rutile-type ruthenium(IV) oxide, (0 0 1) facet, 6.2 Å thick film by PBEsol => mean nearest-neighbour distance 1.855 Å, separation of the film's two opposite outermost atomic planes 4.525 Å, separation of the closest pair of atoms 1.820 Å
TiAl₄, film with its surfaces parallel to the (100) planes, thickness ≈ 11 Å, indexed as {210} in the underlying cubic cell, Ga substituted for the outermost Al by PBE => density of electronic states g(E) within roughly 0.2 eV on either side of the Fermi level 0.562 states/eV per atom
La2Bi in I4/mmm by PBEsol => density of electronic states g(E) within roughly 0.2 eV on either side of the Fermi level 1.341 states/eV per atom
hexagonal HfZrFe₄ in #187 by PBEsol => lattice constant a 4.877 Å, lattice parameter c 7.953 Å, density 9.995 g/cm3, mean nearest-neighbour distance 2.570 Å, mean interatomic distance between hafnium and its 16 nearest neighbouring atoms 2.889 Å
nickel hydride, film with its surfaces parallel to the (001) planes, ~9 Å thick, outermost Ni replaced by Li by PBE => z_max − z_min of the atomic positions 7.424 Å, substituent–host nearest-neighbor distance in the film 1.865 Å
As2Te3 in C2/m, sheet, 2 layers by PBE+D3 => calculated band gap 0.52 eV [lab value: bulk As2Te3 (monoclinic, C2/m): band gap = 1.0 eV (0 K)]
WMoS4 in P-6m2, Sb substituting for W, 1 in 4 by PET-OMat-S+D3(BJ) (machine-learned potential) => substitution energy 5.39 eV
AuAgI2 in R3m, (11-20) surface, 6.8 Å film by PBE (remark: doubtful: the cells may differ in a second way, such as a distortion that only some of them made, so their differences needn't come from the stated change) => ionisation energy 5.55 eV
orthorhombic titanium monosilicide in #65, Vac_Si (q = 0) center, Ti-rich limit, 32-atom supercell by r2SCAN => E_form 0.88 eV
B11 ZrAg in P4/nmm, (001) surface, 19.6 Å film by r2SCAN+rVV10 => surface energy σ 2.69 J/m²
Zn4Si3GeN8 in P1 by PBE => mean high-frequency relative permittivity 5.177, zero-frequency electronic refractive index (directional average) 2.275
Cu3Au-type PtNi₃, (1 1 1) facet, 6.3 Å thick film by PBE => near-EF spin polarization -75.26 %, largest local magnetic moment (spin contribution) 0.855 μB